Computed values

EuZnIn12Se7S7 (R3) by r2SCAN+rVV10 -> D_calc 4.95 g/cm^3, formation energy with respect to competing phases 163 meV atom⁻¹, atomization energy per atom 3.39 eV/atom
HfGa2O5 (Cmcm) by r²SCAN -> D_calc 6.89 g/cm^3, formation energy with respect to competing phases 90 meV atom⁻¹, atomization energy per atom 5.91 eV/atom
Cu2SiO3 (P2221) by r²SCAN -> D_calc 3.49 g/cm^3, formation energy with respect to competing phases 135 meV atom⁻¹, atomization energy per atom 5.13 eV/atom
Ga10ZnPdTi4 (P4/mmm) by r²SCAN -> D_calc 7.29 g/cm^3, formation energy with respect to competing phases 10 meV atom⁻¹, atomization energy per atom 3.75 eV/atom, electronic density of states at the Fermi level N(E_F) 0.29 per eV per atom
Co4Ce3CaSi4 (P4mm) by r²SCAN -> D_calc 6.05 g/cm^3, formation energy with respect to competing phases 34 meV atom⁻¹, atomization energy per atom 4.88 eV/atom, electronic density of states at the Fermi level N(E_F) 1.00 per eV per atom
cubic KSbO3-type silver bismuthate by r²SCAN -> D_calc 7.89 g/cm^3, formation energy with respect to competing phases 131 meV atom⁻¹, atomization energy per atom 3.33 eV/atom; vs experiment: AgBiO3 (ilmenite-type, R-3): density 8.18 g/cm³ (296 K, from unit cell, neutron powder diffraction)
Al16Cu8BiAg7S32 (Cmm2) by r²SCAN -> D_calc 3.81 g/cm^3, formation energy with respect to competing phases 85 meV atom⁻¹, atomization energy per atom 4.07 eV/atom
Y3HO3ClF (P-3m1) by r2SCAN+rVV10 -> D_calc 4.48 g/cm^3, formation energy with respect to competing phases 52 meV atom⁻¹, atomization energy per atom 6.29 eV/atom